Calculated properties

## P solute at the (11-24)[1-100] STGB in hcp Ru, 1.55 solute atoms per nm²
DFT-PBEsol results
remark: the same calculation in r2SCAN missed its lab check
E_seg at the most stable site (reference: most stable site in bulk Ru, negative = bound): -2.22 eV